First-principles data

- TaCo$_2$ in Fd$\bar{3}$m: HSEsol mean density of states in a window of roughly ±0.2 eV centred on E$_F$ 1.029 states/eV per atom, spin polarisation in the vicinity of the Fermi level 0.78 %, maximum spin magnetic moment on a single atom 1.724 μ_B
- CdCuZn$_2$O$_4$ in P2/m: SCAN mean density of states in a window of roughly ±0.2 eV centred on E$_F$ 0.405 states/eV per atom
- AgPt7 in R-3m, at 5 GPa: PBEsol mean density of states in a window of roughly ±0.2 eV centred on E$_F$ 1.508 states/eV per atom
- Mg$_2$IrCuO$_6$ in R3: r²SCAN mean density of states in a window of roughly ±0.2 eV centred on E$_F$ 0.648 states/eV per atom
- Fe$_3$Co$_2$ in C2/c: PBEsol mean density of states in a window of roughly ±0.2 eV centred on E$_F$ 1.538 states/eV per atom, Voigt–Reuss–Hill shear modulus 166.1 GPa, Hill-averaged Young's modulus 423.2 GPa, isotropic Poisson ratio (VRH) 0.274, longitudinal sound velocity v$_l$ (polycrystalline) 7.440 km s⁻¹, transverse sound velocity v$_t$ of the polycrystalline aggregate 4.152 km s⁻¹
- Pt$_2$Sn$_3$ in P2$_1$/m, +1.5% biaxial strain in the (010) plane: BEEF-vdW mean density of states in a window of roughly ±0.2 eV centred on E$_F$ 0.397 states/eV per atom, ⟨σ$_∥$⟩ (tension positive) 1.124 GPa
- Cs$_2$SbF$_6$ in Fm$\bar{3}$m: r²SCAN (remark: doubtful: the average over energy may be far from the value at the Fermi level itself, and can even change the other way) mean density of states in a window of roughly ±0.2 eV centred on E$_F$ 0.513 states/eV per atom
- VMoN$_2$ in Pmm2: MS-PBEl mean density of states in a window of roughly ±0.2 eV centred on E$_F$ 0.477 states/eV per atom, average v$_F$ 3.977 10⁵ m/s
- Mo$_2$NbSe$_2$Te$_4$ in P3m1: r2SCAN+rVV10 mean density of states in a window of roughly ±0.2 eV centred on E$_F$ 0.494 states/eV per atom
- V2ReS6 in Cm, monoclinic: vdW-DF-C09 mean density of states in a window of roughly ±0.2 eV centred on E$_F$ 0.418 states/eV per atom
- SrIn4As2 in C2/m: r²SCAN mean density of states in a window of roughly ±0.2 eV centred on E$_F$ 0.352 states/eV per atom
- MnSi in P213, on the lattice of WSi: PBEsol+SOC mean density of states in a window of roughly ±0.2 eV centred on E$_F$ 0.459 states/eV per atom, maximum spin magnetic moment on a single atom 2.232 μ_B, magnitude of the largest atomic orbital magnetic moment 0.033 μ_B; vs experimental value: unstrained MnSi (B20, P213): ordered moment = 0.4 μB (for Mn, approximate, helical ordered state)
- CoNiAs in P4/nmm: LAK mean density of states in a window of roughly ±0.2 eV centred on E$_F$ 0.312 states/eV per atom
- CuNiSn in P-62m, on the lattice of PdNiSn: PBEsol mean density of states in a window of roughly ±0.2 eV centred on E$_F$ 0.536 states/eV per atom
- TiMoReS$_6$ in P3m1, on the lattice of TiMoReSe6: LDA (remark: doubtful) mean density of states in a window of roughly ±0.2 eV centred on E$_F$ 0.476 states/eV per atom, maximum spin magnetic moment on a single atom 0.000 μ_B
- NiBeZn$_2$S$_4$ in I$\bar{4}$2m: optB86b-vdW mean density of states in a window of roughly ±0.2 eV centred on E$_F$ 0.443 states/eV per atom, spin polarisation in the vicinity of the Fermi level -78.74 %, maximum spin magnetic moment on a single atom 1.200 μ_B
- Ni$_6$IrPt in P4/mmm, on the lattice of Rh6IrPt: PBEsol mean density of states in a window of roughly ±0.2 eV centred on E$_F$ 1.705 states/eV per atom, spin polarisation in the vicinity of the Fermi level -59.95 %, maximum spin magnetic moment on a single atom 0.888 μ_B
- Pb$_3$SiO in Pm$\bar{3}$m: revTPSS mean density of states in a window of roughly ±0.2 eV centred on E$_F$ 0.224 states/eV per atom
- Y$_2$RePt$_3$Si$_4$ in P$\bar{4}$m2: MS0 mean density of states in a window of roughly ±0.2 eV centred on E$_F$ 0.348 states/eV per atom
- Ir2PtNi in Cmcm: r²SCAN (remark: doubtful: the average over energy may be far from the value at the Fermi level itself, and can even change the other way) mean density of states in a window of roughly ±0.2 eV centred on E$_F$ 1.258 states/eV per atom
- BaAgPbGa2 in Imm2: vdW-DF mean density of states in a window of roughly ±0.2 eV centred on E$_F$ 0.428 states/eV per atom
- Pt4CuZn3 in I4/mmm: PBEsol mean density of states in a window of roughly ±0.2 eV centred on E$_F$ 0.271 states/eV per atom
- NbNi$_4$Al in F$\bar{4}$3m: LDA mean density of states in a window of roughly ±0.2 eV centred on E$_F$ 1.058 states/eV per atom
- Nb2MoPt in P4/mmm: PBEsol mean density of states in a window of roughly ±0.2 eV centred on E$_F$ 0.901 states/eV per atom, average v$_F$ 3.908 10⁵ m/s